DFT results

tetragonal Cs$_2$SeBr$_2$F$_4$ (space group I4/mmm)
functional: r2SCAN+rVV10
energy separation between the two highest valence bands: 1.15 eV

monoclinic Sr$_2$SnS$_4$ (space group P2$_1$/m)
functional: r2SCAN+rVV10
energy separation between the two highest valence bands: 0.17 eV